Calculated properties

InGaZnO₄ with an amorphous structure, In atom (neighbours O at 2.06, 2.19, 2.20 and 2.20 Å; nearest metal Zn at 3.00 Å; 2.22 Å from the defect) with the most spin in its sphere at an O vacancy (charge +1; the missing O was bonded to 1 In and 3 Zn; nearest metals Zn at 1.9 Å, Zn at 2.0 Å, In at 2.2 Å, Zn at 2.4 Å and Ga at 3.4 Å) by HSE06 on r2SCAN geometries (remark: a learned potential made the glass; it may ionize in a larger cell; this form is never the stable one in HSE06) => s-projected atomic spin population (PAW sphere) 0.180 electrons, p spin population ρp inside the atom's PAW sphere 0.048 electrons, d spin density integrated over the atom's PAW sphere 0.004 electrons